First-principles data

CsCl-type TiFe by r2SCAN + Boltzmann transport with electron-phonon scattering (remark: this method missed its lab check on Hall coefficients for a constant mean free path) -> 295 K ordinary Hall coeff. (low field, − for electrons, + for holes) 13.6 ×10⁻¹⁰ m³/C, phonon-limited μH(295 K) 200 cm²/Vs
Mo_Ta substitutional defect in amorphous Ru37Ta37N26, mean value over the sites sampled by PBEsol on r2SCAN geometries (remark: not checked against measurements; a learned potential made the glass; only 2 sites gave a value; sites were chosen for an easy hop of the host's atom) -> barrier to jump into a neighbouring Ta vacancy 1.53 eV
NH2/NH-terminated β-Si3N4(0001) (6.0 NH2 nm⁻², 6.0 NH nm⁻²), band of the rock of NH2 bonded to Si (3 modes per cell) at the reacting site before the step N-H* + Hf(OMe)4 → N-Hf(OMe)3* + MeOH, simulation cell of 1.5 nm² by PBEsol (remark: not checked against measurements; less sure, as it couples to atoms that were held; rough, from few k-points) -> IIR per cell (in-plane, x + y) 600 km/mol
wurtzite AlN with 8.33% Mg and 8.33% Si on the cation sublattice, (0001) film, equibiaxial strain -2%, one SQS realization, cell contents Al40Mg4Si4N48 by r2SCAN+rVV10 (remark: this method missed its lab check) -> thickness-extensional coupling factor squared, k_t² 3.7 %
near-interface oxygen vacancy in a-HfO2/a-InGaZnO4, a-InGaZnO4 side, 0.7 Å from interface 1, local coordination 1 Hf + 1 In + 1 Zn by HISS (remark: one site in one model; shallow levels aren't counted; a nearby site is lower; a lower state of another sort isn't counted; a lower structure may be missing) -> energetically favored charge state with the Fermi level at the top of the valence band of amorphous InGaZnO4 2 e, stable defect charge for the Fermi level at the bottom of the conduction band of amorphous InGaZnO4 0.00 e
hexagonal YMgAg (P-62m), r2SCAN-optimized geometry by r2SCAN + SOC -> ballistic conductance per unit area across the (0001) plane 0.635 ×10¹⁵ S/m², ballistic conductance per unit area across the (10-10) plane 0.354 ×10¹⁵ S/m², ballistic conductance per unit area across the (11-20) plane 0.357 ×10¹⁵ S/m², ballistic conductance per unit area across the (10-11) plane 0.619 ×10¹⁵ S/m²
oxygen interstitial defect in amorphous In-Ga-Zn oxide of metal composition In:Ga:Zn = 5:1:6, at a site where it rests at charge 0 as a peroxide ion, with O bonded to Zn at 2.00 Å, In at 2.18 Å, and O bonded to Zn at 2.05 Å, In at 2.20 Å, In at 2.34 Å, Fermi level at the conduction band minimum, against ½O2 by HISS (remark: a learned potential made the glass; not checked against measurements, and a related check on crystals missed; one site in one model) -> energy required to form the defect in charge state 0 1.05 eV
a Mo vacancy near the interface of h-BN on monolayer MoS2, 3.1 Å into the monolayer MoS2 from interface 2, at a site bonded to 6 S, Fermi level at the VBM of monolayer MoS2, against bcc Mo by HISS (remark: one site in one model; the carrier is trapped on other atoms nearby; not converged with the cell's size; a hybrid's energy for a metal is a doubtful reference; not checked against measurements) -> formation energy of the +1 charge state 7.80 eV, formation energy of the -3 charge state 13.07 eV
amorphous InGaZnO4, O atom (bonded to 1 In, 1 Ga and 1 Zn; 2.64 Å from the defect) at an O vacancy holding one H (charge +1; as H on metal; the missing O was bonded to 1 In, 2 Ga and 1 Zn; nearest metals Ga at 1.9 Å, Zn at 2.1 Å, In at 2.3 Å, Ga at 2.5 Å and Ga at 2.9 Å) by r2SCAN (remark: such values missed their lab check; a learned potential made the glass) -> oxygen-17 quadrupolar coupling C_Q 4.68 MHz, electric field gradient asymmetry parameter 0.33
gaseous CaI2, name: calcium diiodide by ωB97M-V without VV10//ωB97X-D3(BJ) -> permanent dipole moment (PDM) 0.00 D
monoclinic HZO (Pc), substitutional copper impurity at the hafnium site (Cu_Hf), polar orthorhombic phase, Hf and Zr in alternate (001) planes, charge -3, atom: Zr with 7 O at 2.06 to 2.28 Å, 3.2 Å from the defect by PBEsol ΔSCF on r2SCAN geometries (remark: such values missed their lab check, which had only other elements) -> change in zirconium 3d binding energy from its perfect-crystal value -0.73 eV
In-Ga-Zn oxide (amorphous, 3:1:2 metal atomic ratio), O atom (bonded to 3 In and 1 Zn; 2.95 Å from the defect) at an O vacancy holding one H (charge +1; as H on metal; the missing O was bonded to 4 In; nearest metals In at 2.1 Å, In at 2.3 Å, In at 2.3 Å, In at 2.5 Å and Ga at 3.5 Å) by r2SCAN (remark: not checked against measurements; a learned potential made the glass; without the cell's charged background, about 0.2 eV higher per unit of positive charge; with the core hole its sign may differ) -> initial-state O 1s core-level binding energy shift relative to the O average in the defect-free film 0.39 eV, initial-state ΔBE(O 1s) vs. the same atom without the defect 0.30 eV
loss of one Cl atom from adsorbed SiCl4 to the Cu(111) surface, leaving SiCl3* and Cl* by harmonic transition-state theory on r2SCAN+rVV10//rev-vdW-DF2 (remark: the same calculation in rev-vdW-DF2 missed its lab check on barriers) -> log10 of the rate constant of the forward reaction in s⁻¹ at 200 °C 5.1, log10 of the rate constant of the forward reaction in s⁻¹ at 300 °C 6.5, log10 of the rate constant of the forward reaction in s⁻¹ at 400 °C 7.4, log10 of the site-normalized backward rate constant in s⁻¹ at unit coverages, 300 °C -2.9, log10 γ at 300 °C, γ = reaction probability per gas-surface collision -5.0
[Sc(SO4)(H2O)5]⁺(aq), pentagonal bipyramidal, singlet, ligand bound by 2 sulfuryl O; ligand, in any protonation state: sulfate by B3LYP-D4/C-PCM with no outer waters -> highest harmonic vibrational frequency 3828 cm^-1
bare (110) face of tungsten, reaction HfCp(NMe2)3 → C11H22HfN3* + H* (by C-H scission; HfCp(NMe2)3 = (cyclopentadienyl)tris(dimethylamido)hafnium) at a full inhibitor layer of HCOOH (bound by HCOOH → CHO2* + ½ H2; 7.4 per nm²), less one molecule per cell,, at a gas pressure of 10 Pa, in a 1.48 nm² simulation cell by transition-state theory on r2SCAN+rVV10 (remark: not checked against measurements; with estimated vibrations) -> Ea(from adsorbed state, 250 °C) in the Arrhenius rate law 0.84 eV, log₁₀ of the Arrhenius prefactor for the surface reaction starting from the adsorbed state, in s⁻¹, at 250 °C 8.2, log10 of the first-order rate constant for reaction of the adsorbed species, in s⁻¹, at 250 °C 0.1, log10 of the reactive sticking probability at 250 °C -10.0
α-cristobalite SiO2(101) with 4.9 single silanols per nm², surface O atom (bonded to Si, and to Mo of the adsorbate; 0.4 Å below the adsorbate-free surface's top heavy atom) beside the adsorbed product of the step O-MoCl4* + N2H4 → O-MoCl3(NHNH2)* + HCl (earlier: MoCl5 binds at O-H and loses Cl as HCl), coverage 0.61 per nm² by r2SCAN on r2SCAN+rVV10 geometries (remark: the product may have lower forms) -> Bader effective charge of oxygen in the ground state -1.32 e, Bader charge of O with the core hole (hole charge included) -0.81 e
rutile TiO2 (P42/mnm), Hf on Ti's site by HSE06 (remark: this charge state isn't settled) -> nearest-neighbour distance dNN of Hf (neighbour: O), charge +2 1.96 Å, Hf displacement from the ideal lattice site, charge state +2 0.39 Å, nearest-neighbour distance dNN of Hf (neighbour: O), charge 0 2.06 Å, Hf displacement from the ideal lattice site, charge state 0 0.00 Å
Si0.5Ge0.5(100)-(2×1), one H per dimer atom, with 0.8 HCl nm⁻² adsorbed, cell area 1.23 nm² by rev-vdW-DF2//r2SCAN+rVV10 (remark: a rebuilt layer, which a real surface needn't reach; one random arrangement of the alloy; r2SCAN+rVV10 missed its lab check on level shifts) -> vacuum level shift relative to the unmodified surface, referenced to the electrostatic potential deep in the slab 0.18 eV
gas-phase ion-pair formation e⁻ + TiCl(OMe) → Ti(OMe)⁺ + Cl⁻ + e⁻ by ωB97M-V//ωB97X-D3(BJ) (remark: not checked against measurements) -> thermodynamic energy threshold E_thr at 0 K 7.73 eV
Ta (Im-3m), in uniaxial strain normal to (110), lateral lattice held by r2SCAN -> min. phonon freq. (6% tensile strain, small-supercell q-points, excl. Γ acoustic modes, imaginary if < 0) 0.82 THz
pristine TiN(100), tricarbonyl(cycloheptatriene)molybdenum adsorbed on a full inhibitor layer of butanethiol (bound by BuSH → C4H9S* + ½ H2; 5.6 per nm²), supercell area of 1.78 nm² by rev-vdW-DF2//r2SCAN+rVV10 (remark: not checked against measurements; its electronic state is in doubt; the reference layer relaxed to a lower form) -> energy change on adsorption of the intact molecule (negative if bound) -0.39 eV
anatase TiO2 with 1 Er for Ti and 1 interstitial H in 8 formula units, lowest arrangement found, stress-free, space group Cm by r2SCAN+rVV10 (remark: not checked against measurements) -> mean titanium–ligand distance 1.940 Å, shortest Ti bond length 1.848 Å, CN_eff(Ti) 5.7, greatest distance of any Ti atom from its ideal site 0.25 Å, mean erbium–ligand distance 2.188 Å, shortest Er bond length 2.103 Å
In-Ga-Zn oxide (amorphous, 10:1:1 metal atomic ratio), In atom (bonded to 5 O at 2.05 to 2.29 Å), melt-quench model no. 1, without defects by LAK on r2SCAN geometries (remark: such values missed their lab check, which had only other elements; a learned potential made the glass) -> C_Q (e²qQ/h) of ¹¹⁵In 189 MHz
wurtzite GaN (P63mc), K on Ga's site, charge -2, no free-carrier scattering, 1e20 defects/cm³ by r2SCAN + T-matrix and Boltzmann transport (remark: this method missed its lab check on dopants that give free carriers; the defect's scattering is probably a little low) -> mean phonon relaxation rate due to defect scattering at 1 THz 0.34 ns⁻¹, mean phonon relaxation rate due to defect scattering at 1.5 THz 1.8 ns⁻¹, mean phonon relaxation rate due to defect scattering at 2 THz 7.6 ns⁻¹, mean phonon relaxation rate due to defect scattering at 3 THz 150 ns⁻¹, mean phonon relaxation rate due to defect scattering at 4 THz 95 ns⁻¹, mean phonon relaxation rate due to defect scattering at 6 THz 60 ns⁻¹